Computed values

Task: estimate the PBE+D3(BJ) result for BiAs₃Se₂Te₄ in R3m.
Answer: density 6.849 g/cm^3, mean nearest-neighbour distance 2.855 Å, a 4.049 Å, lattice constant c 56.47 Å and ⟨d⟩ from the As site to its 6 NNs 2.859 Å

Q: What does DFT (PBEsol) give for HgMn₂Te₃ in I-4m2 (remark: not the ground state)?
A: The density is 6.078 g/cm^3, the mean nearest-neighbour distance is 2.713 Å, the a is 4.496 Å, the lattice constant c is 18.74 Å and the ⟨d⟩ from the Mn site to its 4 NNs is 2.698 Å.

Experimentally, GaSb (F-43m) at ambient pressure has a density of 5.613 g/cm³ (300 K).
Task: estimate the DFT (PBEsol) result for zinc blende GaSb in F-43m (at 2 GPa).
Answer: density 5.777 g/cm^3, mean nearest-neighbour distance 2.615 Å and d_min(Ga–any atom) 2.615 Å

Q: What does DFT (r2SCAN) give for In₅BN₆ in R3?
A: The density is 6.884 g/cm^3, the mean nearest-neighbour distance is 1.913 Å, the a is 5.866 Å, the lattice constant c is 16.25 Å and the ⟨d⟩ from the In site to its 4 NNs is 2.171 Å.

Task: estimate the DFT (PBEsol) result for B2NP in P3m1.
Answer: density 3.182 g/cm^3, mean nearest-neighbour distance 1.689 Å, a 2.876 Å, lattice constant c 4.853 Å and average distance from the B site to its first coordination shell 1.695 Å

When NaSbO3 (brizziite, R-3) is measured, the density is 4.95 g/cm³ (calculated from X-ray cell).
Task: estimate the DFT (r2SCAN) result for NaSbO3 in P4/mbm.
Answer: density 5.564 g/cm^3, mean nearest-neighbour distance 2.063 Å, a 5.402 Å, lattice constant c 3.943 Å and d_min(Na–any atom) 2.432 Å

Experiment gives InSe (phase not stated) a density of 5560 kg/m³.
Task: estimate the DFT (PBEsol) result for InSe in Pnnm.
Answer: density 6.303 g/cm^3, mean nearest-neighbour distance 2.646 Å, a 4.468 Å, unit-cell edge length b 11.06 Å, lattice constant c 4.133 Å and ⟨d⟩ from the Se site to its 3 NNs 2.692 Å

Q: What does DFT (PBEsol) give for PbSi₅N₈ in R-3m?
A: The density is 5.800 g/cm^3, the mean nearest-neighbour distance is 1.856 Å, the a is 5.652 Å, the lattice constant c is 14.27 Å and the ⟨d⟩ from the Pb site to its 6 NNs is 2.136 Å.

Q: What does DFT (PBEsol) give for PbRe₆GeC₂ in P4/mmm?
A: The density is 17.00 g/cm^3, the mean nearest-neighbour distance is 2.217 Å, the a is 4.102 Å, the lattice constant c is 8.253 Å and the ⟨d⟩ from the Pb site to its 12 NNs is 2.980 Å.

Task: estimate the DFT (PBE) result for AlScAg₂O₄ in P-3m1.
Answer: density 5.728 g/cm^3, mean nearest-neighbour distance 2.055 Å, a 3.074 Å, lattice constant c 12.46 Å and ⟨d⟩ from the Ag site to its 2 NNs 2.109 Å

Q: What does DFT (PBE) give for CuSn4 in I4/mmm?
A: The density is 7.295 g/cm^3, the mean nearest-neighbour distance is 3.035 Å, the a is 3.246 Å, the lattice constant c is 23.26 Å and the average distance from the Sn site to its first coordination shell is 3.291 Å.

Task: estimate the DFT (PBE) result for HfZrCaPbO₆ in F-43m.
Answer: density 7.143 g/cm^3, mean nearest-neighbour distance 2.239 Å, a 8.291 Å and ⟨d⟩ from the Hf site to its 6 NNs 2.064 Å

In the lab, CaTe (B1, Fm-3m) shows a density of 4.33 g/cm³.
Q: What does DFT (PBEsol) give for CaTe in P6₃/mmc?
A: The density is 3.606 g/cm^3, the mean nearest-neighbour distance is 3.086 Å, the a is 5.345 Å, the lattice constant c is 6.241 Å and the ⟨d⟩ from the Ca site to its 4 NNs is 3.095 Å.

Task: estimate the DFT (PBE) result for Zr₃HfSe₈ in C2/m.
Answer: density 6.708 g/cm^3, mean nearest-neighbour distance 2.690 Å, a 15.74 Å, unit-cell edge length b 5.019 Å, lattice constant c 6.797 Å and β (conventional cell) 92.14 degrees

Task: estimate the DFT (r2SCAN) result for SrAl2ZrO6 in P4/mmm.
Answer: density 5.456 g/cm^3, mean nearest-neighbour distance 1.979 Å, a 3.683 Å, lattice constant c 7.376 Å and ⟨d⟩ from the Sr site to its 12 NNs 2.718 Å

Experiment gives unstrained Pd (Fm-3m) a density of 12 g/cm³ (near STP).
Q: What does DFT (PBEsol) give for Pd in Fm-3m (-1% biaxial strain in the (001) plane)?
A: The density is 12.22 g/cm^3, the mean nearest-neighbour distance is 2.713 Å, the shortest Pd nearest-neighbour distance is 2.713 Å, the first-shell Pd bond distance (max.) is 2.747 Å and the relative change in the (001) interplanar spacing is 1.458 %.